r2SCAN meta-GGA run on InHCl (space group I4/mmm, #139) (remark: doubtful: two programs disagree under PBEsol) finished: birefringence Δn (n_e − n_o) = -0.212
DFT-LDA run on Tl₂PdCl₆ (space group Fm-3m, #225) finished: birefringence Δn (n_e − n_o) = 0.000
r2SCAN meta-GGA run on Sr2H3Br (space group P-3m1) (remark: doubtful: two programs disagree under PBEsol) finished: birefringence Δn (n_e − n_o) = -0.075
GGA-PBEsol run on NbMg₃SbO₈ (space group R3m, #160) (remark: doubtful: two programs disagree under PBEsol) finished: birefringence Δn (n_e − n_o) = 0.057
GGA-PBEsol run on Ca2ZnO3 (space group P-3m1) (remark: doubtful: two programs disagree under PBEsol) finished: birefringence Δn (n_e − n_o) = -0.047
r2SCAN meta-GGA run on ZrHfPb₂O₆ (space group R3, #146) (remark: doubtful: two programs disagree under PBEsol) finished: birefringence Δn (n_e − n_o) = -0.133
GGA-PBEsol run on Be2Zn3S3Se2 (space group R3m) finished: birefringence Δn (n_e − n_o) = 0.033
r2SCAN meta-GGA run on rhombohedral BaTiO3 (space group R3m) (remark: doubtful: two programs disagree under PBEsol) finished: birefringence Δn (n_e − n_o) = -0.110 [observed: BaTiO3 (P4mm): size of the birefringence 0.064 (single crystal, at 600 nm)]
r2SCAN meta-GGA run on CaSrRbO₆I (space group R3, #146) (remark: doubtful: two programs disagree under PBEsol) finished: birefringence Δn (n_e − n_o) = 0.026
r2SCAN meta-GGA run on Ca2InO3Cl (space group P4/nmm) (remark: doubtful) finished: birefringence Δn (n_e − n_o) = 0.015
GGA-PBEsol run on cadmium gallate (CdGa₂O₄) (space group P-42m, #111), under biaxial strain of -1.2% in the (001) plane (remark: doubtful: two programs disagree under PBEsol) finished: birefringence Δn (n_e − n_o) = -0.025
GGA-PBEsol run on zinc silicon nitride (ZnSiN₂) (space group R-3m, #166) finished: birefringence Δn (n_e − n_o) = 0.158